Simulation summary

With LDA, we obtain for Co2NiGe (P4/mmm, No. 123) (remark: doubtful: it relaxed to a cell whose proportions differ from the given one's by over 8%) a volume per atom of 10.5 Å^3/atom. Calculations on SiSe2 (P63/mmc) with rVV10 yield a ρ of 4.801 g/cc, a mean nearest-neighbour (NN) spacing of 2.609 Å, a lattice parameter a of 3.573 Å, a unit-cell parameter c of 11.64 Å and a smallest separation between any silicon atom and another atom of 2.609 Å. Measurements on SiSe2 (phase not stated) find a density of 3.665 g/cm³. With PBEsol+DMFT, we obtain for CaMg3La2Ni4 (C222, No. 21) a calculated VBM–CBM gap of 0.00 eV. Calculations on Ta3Nb2Ni (Cmmm, No. 65) with MACE-MPA-0 (machine-learned potential) yield a volume per atom of 17.0 Å^3/atom.